Simulation summary

When N2H4 adsorbed on the clean Ta(110) surface (molecular adsorption, coverage 0.81 nm⁻²) is calculated with rev-vdW-DF2, the min. d(N–Ta), adsorbate N to surface Ta is 2.35 Å.
We ran r2SCAN+rVV10 on atomic N adsorbed on a-Ta2O5 with 4.7 OH nm⁻² (surface concentration 0.79E14 cm-2) (remark: one small patch, and a learned potential made the glass; the surface is metastable, as it has a lower form; a bond of the surface opens) and found that its min. d(N–Ta), adsorbate N to surface Ta is 2.00 Å and its min. d(N–O), adsorbate N to surface O is 1.32 Å.